Computed values

Q: What does the Boltzmann equation for a metal (r2SCAN, scaled by Ziman's formula, with PBEsol's spin-orbit correction) give for Hf3O (R-3c)?
A: The Ziman resistivity ρ_e-ph at T = 77 K (r²SCAN plus SOC correction, if any) is 8.99 micro-ohm cm.

Task: estimate the r2SCAN+rVV10 result for SrLa₂Te₄ (I-42d).
Answer: mean atomic volume 33.0 Å^3/atom

Task: estimate the r2SCAN+U result for Bi₂CuO₄ (P4/ncc).
Answer: bulk elastic modulus 61 GPa

Task: estimate the DFT-r2SCAN result for ZrNbN₂ (R-3m).
Answer: total magnetic moment per atom 0.00 μB/atom

Task: estimate the r2SCAN+rVV10, from the optical spectrum result for Y₂CuGe₄ (Amm2).
Answer: plasma frequency ω_p of the free electrons 4.04 eV

Task: estimate the DFT-HSE06 result for SrCa₅O₆ (C2/m).
Answer: computed band-gap energy 5.19 eV

Task: estimate the DFT-r2SCAN result for La₃AlO₆ (Cmc2₁).
Answer: lattice contribution to the thermal conductivity along a at 300 K (Boltzmann transport, r2SCAN functional) 2.91 W m⁻¹ K⁻¹, lattice thermal conductivity along the b axis at 300 K (BTE, r2SCAN) 2.29 W m⁻¹ K⁻¹, lattice contribution to the c-axis thermal conductivity at 300 K from Boltzmann transport theory at the r2SCAN level 4.10 W m⁻¹ K⁻¹, cutoff MFP giving half of the total lattice thermal conductivity at 300 K by the BTE with the r2SCAN meta-GGA 40.0 nm, isotopically pure average lattice thermal conductivity at 300 K (r2SCAN, BTE) 3.10 W m⁻¹ K⁻¹ and 4-phonon to total scattering rate ratio for heat-carrying modes (phonon BTE, r2SCAN, 300 K) 6.9 %

Q: What does DFT-r2SCAN give for Sr2ZnSbP (Cmc21)?
A: The total magnetic moment per atom is 0.00 μB/atom.

Q: What does DFT-r2SCAN give for InGeTe3 (R-3)?
A: The theoretical density is 5.66 g/cm³, the energy relative to competing phases is -23 meV per atom and the cohesive energy (E_coh) is 2.89 eV atom⁻¹.

Q: What does PBEsol, at 300 K with vibrations give for MoCoSi (Pnma)?
A: The vibrationally corrected PBEsol equilibrium volume at 300 K is 12.37 Å^3/atom.

Q: What does HSE06+D3 give for KSnSb (P6₃mc)?
A: The total magnetic moment per atom is 0.00 μB/atom.

Q: What does r2SCAN+rVV10 give for BiSb3Te3 (R3m)?
A: The theoretical density is 6.90 g/cm³, the energy relative to competing phases is 13 meV per atom and the cohesive energy (E_coh) is 2.77 eV atom⁻¹.

Q: What does DFT-r2SCAN give for the (01-12) surface plane of CaSn(BO₃)₂ (R-3)?
A: The surface energy per unit area is 0.94 J m-2.

Q: What does vdW-DF3-opt2 give for SbTe₂ (P-3m1)?
A: The formation energy from the elements is -0.04 eV atom⁻¹.

Q: What does HSE06 with spin-orbit coupling where it matters, at 300 K give for ZnAlON (Pmc2₁)?
A: The hole density-of-states effective mass (HSE06) is 1.63 m_e.

Q: What does DFT-HSE06 give for Li₆Fe₂O₇ (P-1) (remark: with a line 76% as strong at 199 cm⁻¹)?
A: The frequency of the highest-intensity Raman-active mode at the HSE06 level is 728 cm⁻¹.

Task: estimate the r2SCAN+rVV10 result for β-Nb₂N.
Answer: mean atomic volume 13.4 Å^3/atom

Q: What does r2SCAN+U give for juangodoyite Na₂Cu(CO₃)₂?
A: The shear modulus is 21 GPa and the Young modulus is 56 GPa.

Q: What does DFT-r2SCAN give for Ba₂La₂O₅ (Cmce)?
A: The lattice contribution to the thermal conductivity along a at 300 K (Boltzmann transport, r2SCAN functional) is 1.94 W m⁻¹ K⁻¹, the lattice thermal conductivity along the b axis at 300 K (BTE, r2SCAN) is 1.53 W m⁻¹ K⁻¹, the lattice contribution to the c-axis thermal conductivity at 300 K from Boltzmann transport theory at the r2SCAN level is 1.82 W m⁻¹ K⁻¹, the cutoff MFP giving half of the total lattice thermal conductivity at 300 K by the BTE with the r2SCAN meta-GGA is 5.2 nm, the isotopically pure average lattice thermal conductivity at 300 K (r2SCAN, BTE) is 1.76 W m⁻¹ K⁻¹ and the 4-phonon to total scattering rate ratio for heat-carrying modes (phonon BTE, r2SCAN, 300 K) is 11.8 %.

As measured, TaSbO4 (phase not stated) has a band gap of 3.7 eV (powder).
Q: What does DFT-HSE06 give for TaSbO₄ (P-1)?
A: The computed band-gap energy is 3.74 eV.

Task: estimate the DFT-r2SCAN result for the (131) surface plane of Sc₆N₅ (C2/m).
Answer: work function 2.50 eV

Task: estimate the DFT-HSE06 result for YMg₂Cr₃S₈ (R-3m).
Answer: computed min. direct gap 2.73 eV

Q: What does revTPSS give for Cu3Ga (P63/mmc)?
A: The formation energy from the elements is -0.15 eV atom⁻¹.

Q: What does DFT-r2SCAN give for Fe₅Al₆ (I4/mmm)?
A: The theoretical density is 5.18 g/cm³ and the cohesive energy (E_coh) is 4.27 eV atom⁻¹.